Computed values

Q: What does r2SCAN with HSE06's shift give for a-Y₃₇.₅Si₃.₃O₅₂.₁N₇.₁ (remark: a learned potential made the glass)?
A: The theoretical optical band gap (Tauc) is 3.93 eV and the index of refraction (n) for 633 nm light is 2.039.

Q: What does r2SCAN+rVV10 give for a-Si:H (52 at.% Si and 48 at.% H, 1.769 g/cc) (remark: a learned potential made the glass)?
A: The modulus of elasticity is 45.9 GPa, the mean bond distance is 2.338 Å, the formation energy per atom is 0.163 eV/atom and the P is 1.5 GPa.

Q: What does r2SCAN+rVV10 give for a-SiTe (atomic ratio Si:Te = 17:83) (remark: a learned potential made the glass)?
A: The density ρ is 5.056 g/cm³, the modulus of elasticity is 16.8 GPa, the ⟨CN⟩ is 2.41, the mean bond distance is 2.661 Å and the formation energy per atom is 0.0630 eV/atom.

Task: estimate the r2SCAN result for amorphous Al60Sr40 oxide (remark: a learned potential made the glass).
Answer: low-frequency dielectric constant 10.0

Task: estimate the r2SCAN with HSE06's shift result for amorphous As36Ge20Te44 (remark: a learned potential made the glass).
Answer: index of refraction (n) for 1550 nm light 4.256

Q: What does r2SCAN with HSE06's shift give for a-Al₂₁.₇Zn₁₆.₉B₄.₈O₅₆.₆ (remark: a learned potential made the glass)?
A: The index of refraction (n) for 633 nm light is 1.735.

Q: What does r2SCAN with HSE06's shift give for a-Ta₉.₆Ge₉.₃Si₇.₄Nb₄.₆O₆₉ (remark: a learned potential made the glass)?
A: The theoretical optical band gap (Tauc) is 4.69 eV and the index of refraction (n) for 633 nm light is 1.814.

Task: estimate the r2SCAN with HSE06's shift result for a-Hf₁₉.₅Zr₁₁.₇Si₄.₃O₅₁.₆N₁₂.₉ (remark: a learned potential made the glass).
Answer: theoretical optical band gap (Tauc) 3.95 eV and index of refraction (n) for 633 nm light 2.210

Task: estimate the r2SCAN result for a-Ti₁₄.₁Al₁₁.₆Hf₉.₅O₆₄.₇ (remark: a learned potential made the glass).
Answer: low-frequency dielectric constant 17.5

Task: estimate the r2SCAN+D3 result for amorphous Ge31As27Te34.4Se7.6 (remark: a learned potential made the glass).
Answer: formation energy per atom 0.0573 eV/atom

Task: estimate the r2SCAN+rVV10 result for amorphous Si42Al34Sr24 oxide (remark: a learned potential made the glass).
Answer: density ρ 3.081 g/cm³, modulus of elasticity 73.6 GPa, average coordination number of the cations 4.72, mean bond distance 2.008 Å and formation energy per atom -3.17 eV/atom

Q: What does r2SCAN give for Nb<sub>0.54</sub>La<sub>0.32</sub>Si<sub>0.14</sub>O<sub>x</sub> glass (remark: a learned potential made the glass)?
A: The low-frequency dielectric constant is 17.9.

Q: What does r2SCAN+rVV10 give for a-Y₂₀.₄Lu₁₀.₄Hf₇.₇O₆₁.₅ (remark: a learned potential made the glass)?
A: The density ρ is 7.091 g/cm³, the modulus of elasticity is 118 GPa, the average coordination number of the cations is 6.12, the mean bond distance is 2.235 Å and the formation energy per atom is -3.77 eV/atom.

Q: What does r2SCAN+rVV10 give for a-In₁₆Zn₁₄.₇Sn₁₀.₂O₅₉.₁ (remark: a learned potential made the glass)?
A: The density ρ is 6.458 g/cm³, the modulus of elasticity is 104 GPa, the average coordination number of the cations is 5.20, the mean bond distance is 2.083 Å and the formation energy per atom is -1.71 eV/atom.

Task: estimate the r2SCAN result for a-Ta₁₉.₃Hf₆.₂Y₅.₆O₆₈.₉ (remark: a learned potential made the glass).
Answer: low-frequency dielectric constant 19.8

Q: What does r2SCAN+rVV10 give for amorphous Zr66La23Ti11 oxide (remark: a learned potential made the glass)?
A: The density ρ is 5.460 g/cm³, the modulus of elasticity is 111 GPa, the average coordination number of the cations is 6.41, the mean bond distance is 2.203 Å and the formation energy per atom is -3.67 eV/atom.

Q: What does r2SCAN with HSE06's shift give for a-GeTeSe (atomic ratio Ge:Te:Se = 38:32:30) (remark: a learned potential made the glass; this method failed a lab check: Tauc gap, between like materials)?
A: The theoretical optical band gap (Tauc) is 0.778 eV.

Q: What does r2SCAN give for a-Zr₁₆.₃Si₁₁.₇Hf₅.₃O₆₆.₇ (remark: a learned potential made the glass)?
A: The low-frequency dielectric constant is 14.2.

Task: estimate the r2SCAN+rVV10 result for amorphous Zn41Mg30In29 oxide (remark: a learned potential made the glass).
Answer: density ρ 5.399 g/cm³, modulus of elasticity 108 GPa, average coordination number of the cations 4.67, mean bond distance 2.050 Å and formation energy per atom -1.97 eV/atom

Q: What does r2SCAN with HSE06's shift give for a-InGeAsTe (atomic ratio In:Ge:As:Te = 20:12:9:59) (remark: a learned potential made the glass; this method failed a lab check: Tauc gap, between like materials)?
A: The theoretical optical band gap (Tauc) is 0.749 eV.

Q: What does r2SCAN give for a-Al₂₃.₇Zr₁₀.₅Hf₄Y₂O₄₄.₂N₁₅.₅ (remark: a learned potential made the glass)?
A: The low-frequency dielectric constant is 14.7.

Q: What does r2SCAN give for amorphous Al55Hf26Sr19 oxide (remark: a learned potential made the glass)?
A: The low-frequency dielectric constant is 12.3.

Q: What does r2SCAN with HSE06's shift give for Te<sub>0.51</sub>Si<sub>0.39</sub>Sb<sub>0.1</sub> glass (remark: a learned potential made the glass; this method failed a lab check: Tauc gap, between like materials)?
A: The theoretical optical band gap (Tauc) is 1.13 eV.

Task: estimate the r2SCAN+rVV10 result for amorphous Ta47Hf30Ti12Zr11 oxide (remark: a learned potential made the glass).
Answer: density ρ 7.415 g/cm³, modulus of elasticity 106 GPa, average coordination number of the cations 5.96, mean bond distance 2.030 Å and formation energy per atom -3.31 eV/atom